## Al3P2As [P3m1, #156], uniaxial strain ∥ [0001]: -1.2%
GFN1-xTB (tight binding) results
energy relative to the unstrained structure: 1.117 meV/atom
axial stress under uniaxial loading (tensile positive): -1.390 GPa

## V3WS8 [Imm2, #44]
LDA results
calculated VBM–CBM gap: 0.00 eV

## HgZnGaSb2 [P2/m, #10]
PBE+D3(BJ) results
volume: 25.4 Å³/atom

## MnFe [Pm-3m, #221], uniaxial strain ∥ [111]: -1.5%
LDA results
average DOS within approximately ±0.2 eV of the Fermi level: 1.195 states/eV per atom
Fermi-surface average of vF: 2.956 10⁵ m/s
spin polarization around the Fermi energy: 52.48 %
max. atomic spin moment ms: 1.600 μB

## YSc2InN4 [P2/m, #10], under +3% shear between [100] and [010]
PBE results
remark: doubtful: it includes the strain energy of another functional's geometry
energy relative to the unstrained structure: 4.701 meV/atom

## Cd8Se3Te5 [Pm, #6], Pm ordering, 33% unlike pairs
LAK results
calculated VBM–CBM gap: 0.93 eV

## wurtzite aluminum nitride [P63mc, #186], under +1.12% shear between [1-100] and [0001]
PBEsol results
nearest-neighbor distance averaged over all atoms: 1.890 Å
d_min(N–first shell): 1.889 Å
longest N–neighbour distance in the first coordination sphere: 1.904 Å

## BaSrHf2O6 [I-42m, #121], under biaxial strain of -1% in the (110) plane
PBE results
energy relative to the unstrained structure: 3.415 meV/atom
mean in-plane stress σ∥ (positive = tensile): -3.684 GPa

## RuTiCN [P63mc], at 6 GPa
WC results
average DOS within approximately ±0.2 eV of the Fermi level: 0.446 states/eV per atom

## Co3Cu3Sn2 [Amm2, #38], under biaxial strain of -1.5% in the (001) plane
PBEsol results
volume: 12.7 Å³/atom

## CoPtNi2 [P2/m, #10]
PBE results
cell length a: 4.445 Å
b lattice parameter: 2.629 Å
lattice parameter c: 4.460 Å
mass density: 12.53 g/cc
nearest-neighbor distance averaged over all atoms: 2.579 Å
conventional unit-cell parameter β: 109.2 degrees

## lanthanum chromium oxide [P63/mmc, #194]
LDA results
remark: doubtful: it includes the strain energy of another functional's geometry
structural energy difference relative to the Pm-3m form: 293.4 meV/atom

## TiTaFe6 [P63/mmc, #194]
PBE results
cell length a: 5.163 Å
lattice parameter c: 8.796 Å

## ScIn2YN4 [C2/m, #12]
MACE-MPA-0 (machine-learned potential) results
volume: 13.1 Å³/atom

## FeTl2F8 [P21/c, #14]
PBE+U results
magnetization M: 0.44 μB/atom

## Mo2CoS4 [C2/m, #12], under biaxial strain of +2% in the (010) plane
PET-OMat-S (machine-learned potential) results
energy relative to the unstrained structure: 7.398 meV/atom
mean in-plane stress σ∥ (positive = tensile): 3.738 GPa

## Hf3ZrO8 [P-4m2, #115]
r2SCAN+rVV10 results
volume: 10.9 Å³/atom

## InGa2BP4 [P3m1], P3m1 order with 10% unlike pairs
PBEsol results
remark: doubtful: it includes the strain energy of another functional's geometry
enthalpy of formation: -0.10 eV per atom

## In5Sb4As [R3m]
PET-MAD-S 1.6 (machine-learned potential) results
volume: 33.6 Å³/atom

## BiSbS3 [C2, #5]
PBE results
directional harmonic mean hole mass ⟨1/mh*⟩⁻¹: 1.068 m₀

## GaB5N5P [P3m1]
r2SCAN+D3(BJ) results
enthalpy of formation: -0.45 eV per atom

## Ge2GaSbTe5 [Cm, #8]
PET-OMat-S (machine-learned potential) results
enthalpy of formation: -0.10 eV per atom

## TiAgAl2 [P4/mmm, #123]
SevenNet-0 (machine-learned potential) results
second-order elastic constant C44: 29.12 GPa
VRH Poisson's ratio: 0.368
longitudinal sound velocity vl (polycrystalline): 4.813 km/s
polycrystalline shear wave velocity: 2.199 km/s
Debye temperature ΘD from the average sound velocity: 289.2 K

## BST50 [P4mm, #99], under biaxial strain of +3% in the (001) plane
PBEsol results
cell length a: 4.047 Å
lattice parameter c: 7.735 Å
mass density: 5.462 g/cc
nearest-neighbor distance averaged over all atoms: 2.137 Å
d_min(Sr–first shell): 2.761 Å
longest Sr–neighbour distance in the first coordination sphere: 2.861 Å